Sc4Se5S in C2/m by DFT-r2SCAN → mean phonon frequency 168 cm-1, Debye temperature of the mean phonon frequency 323 K, widest phonon gap 0 cm-1, zero point energy 31.3 meV/atom, isochoric specific heat at 298 K 0.386 J/(g K)
CaGa4O7 in Pmn21 by DFT-r2SCAN → mean phonon frequency (Ca) 153 cm-1, mean phonon frequency (Ga) 251 cm-1, mean phonon frequency (O) 465 cm-1
copper germanium selenide in Cc by DFT-r2SCAN → mean phonon frequency 149 cm-1, Debye temperature of the mean phonon frequency 285 K, widest phonon gap 18 cm-1, zero point energy 27.6 meV/atom, isochoric specific heat at 298 K 0.326 J/(g K); vs experiment: Cu2GeSe3 (tetragonal): Debye temperature = 168 K (300 K)
LaY7O12 in C2/c by DFT-r2SCAN → mean phonon frequency (La) 143 cm-1, mean phonon frequency (Y) 197 cm-1, mean phonon frequency (O) 391 cm-1
gadolinium oxyorthosilicate in C2/c by DFT-r2SCAN → mean phonon frequency (Gd) 137 cm-1, mean phonon frequency (Si) 591 cm-1, mean phonon frequency (O) 452 cm-1
lithium triniobate in C2/c by DFT-r2SCAN → mean phonon frequency (Li) 266 cm-1, mean phonon frequency (Nb) 244 cm-1, mean phonon frequency (O) 440 cm-1
MnMoF6 in P-1 by r2SCAN+U → mean phonon frequency (Mn) 200 cm-1, mean phonon frequency (Mo) 258 cm-1, mean phonon frequency (F) 288 cm-1
orthorhombic molybdenum digermanide by DFT-r2SCAN → mean phonon frequency (Mo) 219 cm-1, mean phonon frequency (Ge) 194 cm-1
zero-dimensional perovskite tetracesium lead hexabromide in R-3c by r2SCAN+rVV10 → mean phonon frequency (Cs) 54 cm-1, mean phonon frequency (Pb) 67 cm-1, mean phonon frequency (Br) 77 cm-1
niobium arsenide in I41md by DFT-r2SCAN → mean phonon frequency (Nb) 202 cm-1, mean phonon frequency (As) 208 cm-1
YbRu2P2 in I4/mmm by DFT-r2SCAN → mean phonon frequency (Yb) 92 cm-1, mean phonon frequency (Ru) 199 cm-1, mean phonon frequency (P) 324 cm-1
CuGa2AsS2 in I-4m2 by DFT-r2SCAN → mean phonon frequency (Cu) 113 cm-1, mean phonon frequency (Ga) 178 cm-1, mean phonon frequency (As) 197 cm-1, mean phonon frequency (S) 267 cm-1
CuRuTeO6 in C2/c by DFT-r2SCAN → mean phonon frequency (Cu) 139 cm-1, mean phonon frequency (Ru) 243 cm-1, mean phonon frequency (Te) 219 cm-1, mean phonon frequency (O) 441 cm-1
Ag2MgSnTe4 in I-42m by r2SCAN+rVV10 → mean phonon frequency (Ag) 80 cm-1, mean phonon frequency (Mg) 216 cm-1, mean phonon frequency (Sn) 128 cm-1, mean phonon frequency (Te) 103 cm-1
Ba2Ag2SeSF2 in P4mm by DFT-r2SCAN → mean phonon frequency (Ag) 66 cm-1, mean phonon frequency (Ba) 99 cm-1, mean phonon frequency (Se) 124 cm-1, mean phonon frequency (S) 185 cm-1, mean phonon frequency (F) 228 cm-1
α-PbO2-type titanium dioxide by DFT-r2SCAN → mean phonon frequency (Ti) 295 cm-1, mean phonon frequency (O) 442 cm-1
Cu2HgSiTe3Se in Cm by r2SCAN+rVV10 → mean phonon frequency 142 cm-1, Debye temperature of the mean phonon frequency 271 K, widest phonon gap 132 cm-1, zero point energy 26.3 meV/atom, isochoric specific heat at 298 K 0.232 J/(g K)
PtTe2 in P-3m1 by r2SCAN+rVV10 → mean phonon frequency (Pt) 121 cm-1, mean phonon frequency (Te) 123 cm-1
YAlTe2 in Pm by r2SCAN+rVV10 → mean phonon frequency 140 cm-1, Debye temperature of the mean phonon frequency 268 K, widest phonon gap 28 cm-1, zero point energy 26.0 meV/atom, isochoric specific heat at 298 K 0.257 J/(g K)
Ru2SbAs3 in Pm by DFT-r2SCAN → mean phonon frequency (Ru) 200 cm-1, mean phonon frequency (Sb) 166 cm-1, mean phonon frequency (As) 199 cm-1
strontium metaantimonate in P63/mcm by DFT-r2SCAN → mean phonon frequency (Sr) 130 cm-1, mean phonon frequency (Sb) 241 cm-1, mean phonon frequency (O) 465 cm-1
CHKN4O in P21/c by r2SCAN+rVV10 → mean phonon frequency (K) 127 cm-1, mean phonon frequency (C) 967 cm-1, mean phonon frequency (O) 477 cm-1, mean phonon frequency (N) 715 cm-1, mean phonon frequency (H) 1666 cm-1
Ag2CdGeS4 in Pna21 by DFT-r2SCAN → mean phonon frequency (Ag) 67 cm-1, mean phonon frequency (Cd) 95 cm-1, mean phonon frequency (Ge) 206 cm-1, mean phonon frequency (S) 252 cm-1
BaCaMgSb2 in Cmc21 by r2SCAN+rVV10 → mean phonon frequency (Ba) 76 cm-1, mean phonon frequency (Ca) 161 cm-1, mean phonon frequency (Mg) 217 cm-1, mean phonon frequency (Sb) 99 cm-1
KH3F4 in R-3c by DFT-r2SCAN → mean phonon frequency (K) 122 cm-1, mean phonon frequency (H) 1562 cm-1, mean phonon frequency (F) 227 cm-1
FeRuP4 in P2/m by DFT-r2SCAN → mean phonon frequency (Fe) 292 cm-1, mean phonon frequency (Ru) 232 cm-1, mean phonon frequency (P) 349 cm-1
K2Sb(CO3)(PO4) in P21/m by DFT-r2SCAN → mean phonon frequency (K) 133 cm-1, mean phonon frequency (Sb) 148 cm-1, mean phonon frequency (C) 992 cm-1, mean phonon frequency (P) 622 cm-1, mean phonon frequency (O) 483 cm-1
Ta3S4 in P63/m by DFT-r2SCAN → mean phonon frequency (Ta) 137 cm-1, mean phonon frequency (S) 305 cm-1
SrLaMgRuO6 in Pc by DFT-r2SCAN → mean phonon frequency (Sr) 139 cm-1, mean phonon frequency (La) 119 cm-1, mean phonon frequency (Mg) 341 cm-1, mean phonon frequency (Ru) 272 cm-1, mean phonon frequency (O) 407 cm-1
CsEuSiS4 in P212121 by r2SCAN+rVV10 → mean phonon frequency (Cs) 54 cm-1, mean phonon frequency (Eu) 97 cm-1, mean phonon frequency (Si) 383 cm-1, mean phonon frequency (S) 230 cm-1
HoSI in Pmmn by r2SCAN+rVV10 → mean phonon frequency (Ho) 107 cm-1, mean phonon frequency (S) 243 cm-1, mean phonon frequency (I) 77 cm-1
tricalcium uranate in R-3 by DFT-r2SCAN → mean phonon frequency (Ca) 231 cm-1, mean phonon frequency (U) 168 cm-1, mean phonon frequency (O) 380 cm-1